Within GGA-PBEsol, Pb2TeSe in P4/mmm is found to have an elastic Debye temperature θ_D of 193.3 K.